{"formula": "interstitial C at the (10 -9 -1 7)/(5 -11 6 7) asymmetric grain boundary (22°) of hcp Ru", "case": "stability rank 31 (of 101 sites, from the most stable down) by ML interatomic potential, 0.84 solute atoms per nm² of area", "xc": "DFT-PBEsol", "remark": "not checked against measurements; the solute changed the boundary's structure", "segregation energy from its most stable site in bulk Ru (negative if bound) [eV]": -1.23}